Crystal	Method	Remark	Result
Ag2BaS2(0001) with a HfN(100) overlayer	r2SCAN+rVV10	this method failed a lab check: work of separation	work of separation 1.06 J/m2
ZnTe(100) with an AlO2H(100) overlayer	r2SCAN+rVV10	-	work of separation 0.503 J/m2; minimum atom–atom distance between film and substrate 2.10 Å; dipole potential step across the interface -0.972 eV
Sr3Ti2O7(001) with a RuO2(110) overlayer	r2SCAN+rVV10	this method failed a lab check: work of separation	work of separation 1.06 J/m2
LiF(100) with a KCuO2(010) overlayer	r2SCAN+rVV10	-	work of separation 0.173 J/m2; minimum atom–atom distance between film and substrate 2.84 Å; dipole potential step across the interface -0.354 eV
P63/mmc Mg(0001) on Fm-3m Na2Se(111)	r2SCAN+rVV10	this method failed a lab check: work of separation	work of separation 0.331 J/m2
Fm-3m Au(110) on Pm-3m TlBr(110)	r2SCAN+rVV10	this method failed a lab check: work of separation	work of separation 0.862 J/m2
Pnma Sb2Se3(101) on C2 BaTi2O5(10-1)	r2SCAN+rVV10	-	work of separation 0.792 J/m2; minimum atom–atom distance between film and substrate 2.02 Å; dipole potential step across the interface 1.65 eV
InS(100) with a Pt(110) overlayer	r2SCAN+rVV10	this method failed a lab check: work of separation	work of separation 1.98 J/m2